Calculated properties

The reaction N-GaMe2* + H → N-GaMe* + CH4 (ligand's removal by a hydrogen atom; following N-H* + GaMe3 → N-GaMe2* + CH4; the grafted Ga is bonded to one N and one NH2 of the surface) on GaN(10-10) surface terminated by one NH₂ per top-layer Ga and one H per top-layer N (0.99 nm² cell) was studied in r²SCAN+rVV10 (remark: the saddle covers only part of the step; the saddle may be that of another motion), where its difference in zero-point energy between the transition state and the adsorbed state equals -0.02 eV and its difference in zero-point energy between the transition state and the separated reactants equals 0.13 eV.
The etch step (*Ge)(*GeH)(*Si)SiH + HCl(g) → (*Ge)(*GeH)(*Si)SiCl + H2(g) (HCl replacing H) on Si₀.₅Ge₀.₅(100)-(2×1) with its dimer atoms each bearing one H (at a site where one Si atom starts bonded to H at 1.49, Si at 2.36, Ge at 2.40, Ge at 2.45 Å, 1.22 nm² cell) was studied in r²SCAN+rVV10 (remark: one random arrangement of the alloy), where its ZPVE correction to the activation barrier from the adsorbed state equals -0.04 eV, its ΔZPE‡ (separated reactants → TS) equals -0.01 eV, its ΔZPE_ads (before reaction) equals 0.03 eV and its ZPE correction to the reaction energy (separated reactants → separated products) equals -0.08 eV.
The reaction H* + H* → H2(g) (recombinative desorption; both atoms leave one Ge atom) with both atoms from the first of two neighbouring top atoms that aren't dimerised (GeH-H and SnH-H) on H-covered Ge(001)-2×1 (2.56 nm² cell) was studied in r²SCAN+rVV10, where its zero-point vibrational energy correction to the barrier height equals -0.11 eV and its change in zero-point energy on reaction to the separated products equals -0.13 eV.
The reaction SiHCl3(g) → SiHCl2* + Cl* (dissociative adsorption) at the two atoms of one dimer (bare Si and bare Si) on Si(001)-(2×1) with spectator H adatoms and a single As atom buried directly below the reaction site (2.36 nm² cell) was studied in r²SCAN+rVV10, where its difference in zero-point energy between the transition state and the adsorbed state equals -0.01 eV, its difference in zero-point energy between the transition state and the separated reactants equals 0.00 eV, its zero-point vibrational energy (ZPVE) correction to the adsorption energy of the reactant before it reacts equals 0.01 eV and its zero-point energy correction to the reaction energy from the separated reactants to the product equals 0.02 eV.
The etch step H2O2(g) → H2O (near the surface, with no covalent bond to it) + O (on its neighbour Si and a further Si), with the surface's Si-Si parted (the first reaction of H2O2 near the Si-Si back bond of (*Ge)(*Si)(*SiH)SiH; Ge in place of one of the site's Si neighbours) on silicon (100)-(2×1) with a single hydrogen on each dimer atom (1.18 nm² cell) was studied in r²SCAN+rVV10, where its ZPVE correction to the activation barrier from the adsorbed state equals -0.06 eV, its ΔZPE‡ (separated reactants → TS) equals -0.03 eV, its ΔZPE_ads (before reaction) equals 0.03 eV and its zero-point energy correction to the reaction energy, from separated reactants to product equals 0.05 eV.
Within r²SCAN+rVV10, the reaction O-H* + AlMe2(OiPr) → O-AlMe(OiPr)* + CH4 (first ligand exchange) on hydroxylated α-cristobalite SiO₂(101) with 4.9 single silanols per nm² (1.63 nm² cell) is found to have a difference in zero-point energy between the transition state and the adsorbed state of -0.11 eV, a difference in zero-point energy between the transition state and the separated reactants of -0.07 eV, a zero-point vibrational energy (ZPVE) correction to the adsorption energy of the reactant before it reacts of 0.04 eV and a ZPE correction to the reaction energy, separated reactants → separated products of 0.03 eV.
The reaction Mg (adatom) + In (top layer) → Mg (top layer) + In (adatom) (an adatom's exchange into the top layer) on InN(11-20) clean surface (1.40 nm² cell) was studied in r²SCAN+rVV10, where its zero-point vibrational energy correction to the barrier height equals -0.02 eV and its zero-point energy correction to the reaction energy equals 0.01 eV.
Within r²SCAN+rVV10, the ligand transfer F* + SiCl3(CH3) → Cl* + SiFCl2(CH3), which hands Cl to the added Al atom (originally bonded to 5 F) on α-AlF3(01-12) with one added AlF3 unit (1.92 nm² cell) is found to have a ZPVE correction to the activation barrier from the adsorbed state of -0.01 eV, a ΔZPE‡ (separated reactants → TS) of 0.02 eV, a ΔZPE_ads (before reaction) of 0.03 eV and a ZPE correction to the reaction energy (separated reactants → separated products) of 0.00 eV.
Within r²SCAN+rVV10, the reaction (O)2GaEt* + H2O → (O)2Ga(OH)* + C2H6 (co-reactant's ligand exchange; following O-H* + GaEt3 → O-GaEt2* + C2H6 and then O-H* + O-GaEt2* → (O)2GaEt* + C2H6; the grafted Ga is bonded to two O and two OH of the surface) on hydroxylated β-Ga₂O₃ substrate, (010) face, OH site density 5.8 nm^-2 (terminal) and 5.8 nm^-2 (bridging) (1.37 nm² cell) is found to have a difference in zero-point energy between the transition state and the adsorbed state of -0.13 eV, a difference in zero-point energy between the transition state and the separated reactants of 0.00 eV, a zero-point vibrational energy (ZPVE) correction to the adsorption energy of the reactant before it reacts of 0.13 eV and a ZPE correction to the reaction energy, separated reactants → separated products of 0.06 eV.
Within r²SCAN+rVV10, the reaction BH3(g) → BH2* + H* (dissociative adsorption; BH2 goes to the C atom and H to the Si atom) at an atom of a step's edge and a top atom bonded to it (bare Si and bare C) on bilayer-stepped 4H-SiC(000-1), otherwise H-saturated (2.62 nm² cell) is found to have a difference in zero-point energy between the transition state and the adsorbed state of -0.01 eV, a difference in zero-point energy between the transition state and the separated reactants of 0.11 eV, a zero-point vibrational energy (ZPVE) correction to the adsorption energy of the reactant before it reacts of 0.12 eV and a zero-point energy correction to the reaction energy from the separated reactants to the product of 0.11 eV.
The reaction NH3(g) + CH3* → NH2* + CH4(g) (exchange with a surface group; the molecule's H atom bonds to the surface group's C atom, and the rest of the molecule stays on the surface) at a surface Ga atom on H/GaN(0001) (adsorbed H outside the reacting site, 1 In atom in the nearest like top-layer site not bonded to it) (H on three top atoms in four, a neighbouring Ga bears H, 1.05 nm² cell) was studied in r²SCAN+rVV10, where its difference in zero-point energy between the transition state and the adsorbed state equals -0.16 eV, its difference in zero-point energy between the transition state and the separated reactants equals -0.02 eV, its zero-point vibrational energy (ZPVE) correction to the adsorption energy of the reactant before it reacts equals 0.14 eV and its ZPE correction to the reaction energy, separated reactants → separated products equals 0.05 eV.
Within r²SCAN+rVV10, the reaction N2H4 → NH2* + NH2* (dissociative adsorption) on bare Rh(111) (0.99 nm² cell) (remark: r2SCAN+rVV10's magnetism here may be an artefact) is found to have a difference in zero-point energy between the transition state and the adsorbed state of -0.13 eV, a difference in zero-point energy between the transition state and the separated reactants of -0.05 eV, a zero-point vibrational energy (ZPVE) correction to the adsorption energy of the reactant before it reacts of 0.08 eV and a zero-point energy correction to the reaction energy from the separated reactants to the product of -0.02 eV.